Simulation summary

DFT (r2SCAN) predicts that NaAsSe2 (R-3m) has an electron effective mass m* of 0.17 m₀. TASK predicts that Rb2KIrF6 (Fm-3m) has a calculated Eg of 3.48 eV. r2SCAN+rVV10+SOC predicts that Y5SbP4 (Immm) (+4.5% shear strain between [010] and [001]) has an electronic DOS in a window of about ±0.2 eV centered on the Fermi energy of 0.102 states/eV per atom. GFN1-xTB (tight binding) gives Al3P2As (Imm2) a wavenumber of the lowest-lying optical phonon at the Brillouin zone centre (negative if imaginary) of 88.18 cm-1. PET-MAD-S 1.6 (machine-learned potential) gives InAl3P3Bi (P3m1) (at 3 GPa) a mean atomic volume of 23.4 Å3/atom. rVV10 gives Bi4Te4I3Cl (Cm) a wavenumber of the lowest-lying optical phonon at the Brillouin zone centre (negative if imaginary) of 18.44 cm-1. r2SCAN0 predicts that CsErS2 (R-3m) has a calculated Eg of 3.87 eV. DFT-PBEsol gives intermetallic Hf4Mn (I4/m) a mean atomic volume of 19.0 Å3/atom.